DFT results

amorphous HfO2 surface at a coverage of 6.7 OH per nm², C atom (bonded to 3 H and C) of intact adsorbed HNEtMe, coverage 0.84 × 10¹⁴ cm⁻² by PBEsol ΔSCF on r2SCAN+rVV10 geometries (remark: its lab check passed, but had no case like this; one small patch, and a learned potential made the glass) -> BE(C 1s) relative to E_vac of the surface prior to adsorption (single-line experimental calibration) 289.66 eV
Mo(110), with half a layer of O in threefold hollows (2×1), C atom (bonded to O and Ru, and to 3 Mo of the surface; one of 2 alike) of intact adsorbed tricarbonyl(1,3-cyclohexadiene)ruthenium, coverage 0.89 per nm² by r2SCAN ΔSCF on r2SCAN+rVV10 geometries (remark: its lab check passed, but had no case like this; a bond of the surface opens) -> C 1s BE (vs. E_F, one-point calibration to experiment) 284.67 eV
pristine Cu(111), C atom (bonded to 3 C) of intact adsorbed (1,3-cyclohexadiene)(methylcyclopentadienyl)iridium, coverage 0.67 × 10¹⁴ cm⁻² by r2SCAN ΔSCF on r2SCAN+rVV10 geometries (remark: its lab check passed, but had no case like this; partly dissociated, with a bond stretched by over 18%) -> C 1s BE (vs. E_F, one-point calibration to experiment) 284.07 eV
Si0.5Ge0.5(100), with OH on each dimer's Si and H on its Ge, on alternate sides of the row, C atom (in C2H5; bonded to 2 H and C, and to Si of the surface) of reacted AlEt3 (split into C4H11AlO (with OH from the slab, with no bond to the surface) and C2H5 (on Si)), coverage 0.82 per nm² by r2SCAN ΔSCF on r2SCAN+rVV10 geometries (remark: its lab check passed, but had no case like this; one random arrangement of the alloy; other products may be lower) -> BE(C 1s) relative to E_vac of the surface prior to adsorption (single-line experimental calibration) 288.77 eV
Ge(100)-(2×1) slab with one OH at the same end of every dimer in a row and one H at the opposite end, C atom (in C6H18N3Sn; bonded to 3 H and N; one of 6 alike) of the adsorbed product of the step O-H* + Sn(NMe2)4 → O-Sn(NMe2)3* + HNMe2, coverage 0.78 × 10¹⁴ cm⁻² by PBEsol ΔSCF on r2SCAN+rVV10 geometries (remark: its lab check passed, but had no case like this; the product may have lower forms) -> BE(C 1s) relative to E_vac of the surface prior to adsorption (single-line experimental calibration) 290.24 eV
hydroxylated monoclinic ZrO2 (001) facet with 7.5 μ-OH groups per nm², C atom (in C6H17HfN2O; bonded to 2 H, N and C; one of 2 alike) of the adsorbed product of the step O-Hf(NEtMe)3* + H2O → O-Hf(NEtMe)2(OH)* + HNEtMe (earlier: Hf(NEtMe)4 binds at O-H and loses NEtMe as HNEtMe), coverage 0.93 × 10¹⁴ cm⁻² by HSE06 ΔSCF on r2SCAN+rVV10 geometries (remark: its lab check passed, but had no case like this; the product may have lower forms) -> BE(C 1s) relative to E_vac of the surface prior to adsorption (single-line experimental calibration) 290.27 eV
non-crystalline Si3N4 functionalized with NH2 at 4.3 groups/nm² and NH at 4.3 groups/nm², C atom (in a molecule with no bond to the surface; bonded to N and 2 C) of intact adsorbed aniline, coverage 0.86 × 10¹⁴ cm⁻² by PBEsol ΔSCF on r2SCAN+rVV10 geometries (remark: its lab check passed, but had no case like this; one small patch, and a learned potential made the glass; the surface is metastable, as it has a lower form) -> BE(C 1s) relative to E_vac of the surface prior to adsorption (single-line experimental calibration) 289.91 eV
Si(100)-(2×1), with one NH2 and one H on each dimer, and every NH2 on the same side of the row, C atom (in CHF2; bonded to H and 2 F, and to N of the surface) of reacted CF2 (turned into CHF2 (with H from the slab, on N)), coverage 0.85 per nm² by PBEsol ΔSCF on r2SCAN+rVV10 geometries (remark: other products may be lower; less sure, as electrons probably drifted into a level that the hole pulls down) -> BE(C 1s) relative to E_vac of the surface prior to adsorption (single-line experimental calibration) 294.29 eV
dried non-crystalline SiO2 with strained, surface-exposed Si and free OH at an areal density of 1.4 nm⁻², C atom (bonded to 3 H and N; one of 8 alike) of intact adsorbed Sn(NMe2)4, coverage 0.69 × 10¹⁴ cm⁻² by r2SCAN ΔSCF on r2SCAN+rVV10 geometries (remark: its lab check passed, but had no case like this; one small patch, and a learned potential made the glass; the surface is metastable, as it has a lower form) -> BE(C 1s) relative to E_vac of the surface prior to adsorption (single-line experimental calibration) 291.68 eV
clean InP(110), C atom (in C2H5; bonded to 3 H and C) of the adsorbed product of the step ZnEt2 → ZnEt* + Et*, coverage 0.68 × 10¹⁴ cm⁻² by HSE06 ΔSCF on r2SCAN+rVV10 geometries (remark: its lab check passed, but had no case like this; the product may have lower forms) -> BE(C 1s) relative to E_vac of the surface prior to adsorption (single-line experimental calibration) 289.20 eV
pristine Pt(111), C atom (in C5O5W; bonded to O and W; C-O 1.13 Å, C-W 2.04 Å) of the adsorbed product of the step W(CO)6 → W(CO)5* + CO*, coverage 0.94 × 10¹⁴ cm⁻² by r2SCAN ΔSCF on r2SCAN+rVV10 geometries (remark: its lab check passed, but had no case like this; the program warned about the relaxation's electronic state; the product may have lower forms; a charge-transfer final state, so the main line may lie higher) -> C 1s BE (vs. E_F, one-point calibration to experiment) 285.96 eV
hydroxylated anatase TiO2(001) at a terminal OH coverage of 4.7 nm⁻², C atom (in C8H19O3Ti; bonded to O and 3 C; one of 2 alike) of the adsorbed product of the step O-Ti(OtBu)3* + H2O → O-Ti(OH)(OtBu)2* + tBuOH (earlier: Ti(OtBu)4 binds at O-H and loses OtBu as tBuOH), coverage 0.78 × 10¹⁴ cm⁻² by r2SCAN ΔSCF on r2SCAN+rVV10 geometries (remark: its lab check passed, but had no case like this; the real surface's full reconstruction is left out; the product may have lower forms) -> BE(C 1s) relative to E_vac of the surface prior to adsorption (single-line experimental calibration) 291.91 eV